Simulation summary

compound	space group	system	functional	remark	result
delafossite AgInO2	R-3m	Cd substituting for In, 1 in 7	N12	doubtful	net spin moment of the cell 0.000 μB; largest spin moment on one atom 0.000 μB
Pt2 Sc1 Si1	Cmcm	-	rSCAN	-	density of states within about 0.4 eV of the Fermi level 0.281 states/eV per atom
Sc4Rh2NiGa	R-3m	-	HSE06	-	density of states within about 0.2 eV of the Fermi level 0.432 states/eV per atom
Mo2 P3	P-6m2	arsenic substitutional on phosphorus (6-fold site), 1 in 21	r2SCAN	-	lattice constant a 3.321 Å; lattice constant c 8.215 Å; mean distance from the doped site to its 6 nearest neighbours 2.521 Å; change in volume per atom 0.711 %
Ge1 Se4 Sr3	Pmn21	neutral strontium vacancy (site 2 of 2), 32-atom cell, from the pure elements	LDA	doubtful: it includes the strain energy of another functional's geometry	defect formation energy 5.86 eV
Cu1 Nb6 Ni1(100)	I4/mmm	6.9 Å film	HISS	-	work function 4.47 eV
Ag3 Ca1 Ga2	P6/mmm	aluminum substitutional on gallium, 1 in 12	r2SCAN	-	lattice constant a 5.650 Å; lattice constant c 4.297 Å; mean distance from the doped site to its 6 nearest neighbours 2.695 Å; change in volume per atom -0.115 %
PbSb2O6-type manganese antimonate(11-20)	-	7.8 Å film	LDA+U	doubtful: it includes the strain energy of another functional's geometry	surface energy 1.63 J/m²
As2 Au4 Ba1(100)	C2/m	12.0 Å film	rVV10	-	density of states within about 0.2 eV of the Fermi level 0.261 states/eV per atom
C7 Ge1 Si7 Sn1	R3m	-	PET-OMAD-S (machine-learned potential)	-	bulk modulus 169 GPa
Au1 Co2 Cu1 Sn4	P-3m1	-	r2SCAN	-	lattice constant a 4.044 Å; lattice constant c 10.40 Å; density 9.618 g/cm³; mean distance to the nearest neighbour 2.574 Å; shortest distance between two atoms 2.516 Å
Au2 Ni3 Sn2	R-3m	-	MACE-MPA-0 (machine-learned potential)	-	bulk modulus 126 GPa
ditantalum silicide (Ta2Si)	I4/mcm	nickel substitutional on tantalum, 1 in 16	HSE06	-	substitution energy 1.48 eV
Ti2TaMo6	C2/m	neutral Ti vacancy, 27-atom cell	SG4	-	density of states within about 0.4 eV of the Fermi level 0.853 states/eV per atom
SrFe2In3	Cmcm	-	WC	not the ground state	density of states within about 0.4 eV of the Fermi level 0.911 states/eV per atom; spin polarisation near the Fermi level -52.41 %; largest spin moment on one atom 2.552 μB
Ba3Al2Sn3	P21/m	K substituting for Ba (9-fold site), 1 in 12	HSE06	-	calculated gap between filled and empty levels 0.000 eV
Cu1 Mg3 Y2	R-3m	-	r2SCAN	-	density of states within about 0.4 eV of the Fermi level 0.815 states/eV per atom
ordered Cd0.2Hg0.2Zn0.6Te(11-20)	R3m	8.8 Å film	r²SCAN+D4	-	ionization potential 5.41 eV
strontium hexafluorotitanate (SrTiF6)	Fm-3m	-	r2SCAN	doubtful	mean electron mass 5.64 electron masses
B2 Ga1 P3	P3m1	magnesium substitutional on gallium (site 1 of 2), 1 in 8	PBEsol	-	substitution energy -0.11 eV
As3 Ta1 W1	C2/m	-	r2SCAN	-	lattice constant a 13.77 Å; lattice constant b 3.332 Å; lattice constant c 9.960 Å; density 10.67 g/cm³; mean distance to the nearest neighbour 2.531 Å; β of the conventional cell 126.6 °
Al2 Ni2 Sc1(100)	P4/nmm	7.6 Å film	HSE12s	-	calculated band gap 0.00 eV
Co1 Ga8 Mg4 Pd15 Sc4	Imm2	-	r2SCAN	-	lattice constant a 8.908 Å; lattice constant b 8.911 Å; lattice constant c 12.35 Å
Ag1 Cu1 F6	P312	neutral interstitial oxygen, 24-atom cell	HSE06	-	calculated widest gap near the Fermi level 1.987 eV; calculated gap between filled and empty levels 1.987 eV; net spin moment of the cell 0.000 μB; largest spin moment on one atom 1.252 μB